SnGe in Amm2, -1% uniaxial strain parallel to [100] / GFN1-xTB (tight binding) / ΔE vs. the undeformed cell 0.746 meV per atom / uniaxial stress (tension positive) -1.183 GPa
Ga4TeSe3 in P63mc, +1.5% uniaxial strain along [1-100], other dimensions held / PET-OMAD-S+D3(BJ) (machine-learned potential) / ΔE vs. the undeformed cell 1.471 meV per atom / uniaxial stress (tension positive) 1.276 GPa
TiZrHfSe6 in P312, biaxially strained by +1.5% in the (0001) plane, cell otherwise fixed / rev-vdW-DF2 / ΔE vs. the undeformed cell 3.901 meV per atom / ⟨σ_∥⟩ (tension positive) 1.870 GPa
delafossite copper(I) gallium oxide in R-3m, -0.75% uniaxial strain parallel to [11-20] / r²SCAN / ΔE vs. the undeformed cell 0.473 meV per atom / uniaxial stress (tension positive) -1.645 GPa
CrMn2GeS6 in R3, +1.5% uniaxial strain parallel to [0001] / MACE-MPA-0 (machine-learned potential) / ΔE vs. the undeformed cell 0.857 meV per atom / uniaxial stress (tension positive) 1.048 GPa
Mo3ZrS8 in Imm2, biaxially strained by +2% in the (010) plane, cell otherwise fixed / r2SCAN+D3(BJ) / ΔE vs. the undeformed cell 11.32 meV per atom / ⟨σ_∥⟩ (tension positive) 4.793 GPa
PbPd2 in P63/mmc, under biaxial strain of +1% in the (0001) plane / r²SCAN / ΔE vs. the undeformed cell 2.835 meV per atom / ⟨σ_∥⟩ (tension positive) 2.406 GPa
Ba2SrFe3O9 in P-3m1, +1.5% shear strain between [11-20] and [1-100] / SevenNet-0 (machine-learned potential) / ΔE vs. the undeformed cell 0.390 meV per atom / shear stress σ_s 0.752 GPa